{"formula": "YNiSi2", "sg": "Cmcm", "xc": "r²SCAN", "mass per unit volume [g/cm³]": 5.19, "energy relative to competing phases [meV per atom]": 60, "atomisation energy per atom [eV/atom]": 5.34, "density of states at the Fermi level [per eV per atom]": 0.47}
{"formula": "Rb2O2", "sg": "Cmce, #64", "xc": "r²SCAN", "mass per unit volume [g/cm³]": 3.82, "energy relative to competing phases [meV per atom]": -92, "atomisation energy per atom [eV/atom]": 2.92, "experiment": "Rb2O2 (Immm): density = 3.8 g/cm³"}
{"formula": "C14 YRu2", "case": "no spin", "xc": "r²SCAN", "calculated band gap Eg [eV]": 0.00, "experiment": "YRu2 (C14, P63/mmc): band gap = 0 eV (a metal, no gap)"}
{"formula": "CsCuVF6", "sg": "C2/c, #15", "xc": "a study of an altermagnet's splitting in HSE06 (with r2SCAN+U's k-mesh correction)", "average altermagnetic splitting ⟨ΔE⟩ from HSE06 [eV]": 0.010}
{"formula": "Li3CrF6", "sg": "P-31m, #162", "xc": "r2SCAN+U", "volume per atom [Å^3/atom]": 11.3}
{"formula": "ZnGeN2", "sg": "P-4m2, #115", "xc": "r²SCAN", "total magnetic moment per atom [Bohr magnetons per atom]": 0.00}
{"formula": "KNiO2", "sg": "I-42d, #122", "xc": "r²SCAN", "total magnetic moment per atom [Bohr magnetons per atom]": 0.00}
{"formula": "PbCdSe2", "sg": "Pnma", "xc": "r2SCAN+rVV10", "calculated min. direct gap [eV]": 1.44}
{"formula": "PbF3", "sg": "P1, #1", "xc": "r²SCAN", "calculated band gap Eg [eV]": 3.61}
{"formula": "CuHgSbTeSe2", "sg": "Cmc2_1, #36", "xc": "HSE06", "calculated min. direct gap [eV]": 0.26}
{"formula": "LiCaCo2B2", "sg": "Cmmm, #65", "xc": "r²SCAN", "mass per unit volume [g/cm³]": 4.33, "energy relative to competing phases [meV per atom]": 188, "atomisation energy per atom [eV/atom]": 4.32, "density of states at the Fermi level [per eV per atom]": 0.31}
{"formula": "CsV(SO4)2", "sg": "P-3, #147", "xc": "r²SCAN", "calculated min. direct gap [eV]": 1.14}
{"formula": "Tb2(O2)3", "sg": "R-3c", "xc": "HSE06", "remark": "4f levels left out", "calculated band gap Eg [eV]": 5.73}
{"formula": "LiB2C2", "sg": "Pnnm, #58", "xc": "r²SCAN", "volume per atom [Å^3/atom]": 9.0}
{"formula": "K5Mo11O31", "sg": "P1, #1", "xc": "r2SCAN+U", "mass per unit volume [g/cm³]": 4.70, "energy relative to competing phases [meV per atom]": 75, "density of states at the Fermi level [per eV per atom]": 0.08}
{"formula": "BiTeBr", "sg": "Pnma, #62", "xc": "r2SCAN+D4", "mass per unit volume [g/cm³]": 6.75, "energy relative to competing phases [meV per atom]": 32, "experiment": "BiTeBr (P3m1): density = 6.65 g/cm³ (experimental density)"}
{"formula": "Sr5Zn4Ga6", "sg": "P-3m1", "xc": "r²SCAN", "calculated band gap Eg [eV]": 0.00}
{"formula": "Sc2MnCo2Ni", "sg": "C2/m, #12", "xc": "r²SCAN", "ΔEf [eV/atom]": -0.32}
{"formula": "FeNbI6", "sg": "P-1, #2", "xc": "r2SCAN+U", "mass per unit volume [g/cm³]": 5.38, "energy relative to competing phases [meV per atom]": 93, "density of states at the Fermi level [per eV per atom]": 0.11}
{"formula": "KGdCuO3", "sg": "C2/m, #12", "xc": "r²SCAN", "mass per unit volume [g/cm³]": 5.93, "energy relative to competing phases [meV per atom]": -15, "atomisation energy per atom [eV/atom]": 5.11}
{"formula": "CeReFeB6", "sg": "Pmmm, #47", "xc": "r²SCAN", "largest atomic magnetic moment [Bohr magnetons]": 0.60, "saturation magnetisation μ_0M_s [T]": 0.00, "Fermi-level spin polarization magnitude [%]": 0.0, "energy advantage of parallel spin alignment over the best alternative arrangement [meV per magnetic atom]": -20}
{"formula": "K2Cu2GeS4", "sg": "C222", "xc": "HSE06", "calculated min. direct gap [eV]": 2.22, "mass per unit volume [g/cm³]": 3.43}
{"formula": "Ca2Lu2O5", "sg": "C2/m, #12", "xc": "r²SCAN", "volume per atom [Å^3/atom]": 13.5}
{"formula": "Cs2NaGaBi2", "sg": "Ibam, #72", "xc": "GGA-PBE", "total magnetic moment per atom [Bohr magnetons per atom]": 0.00}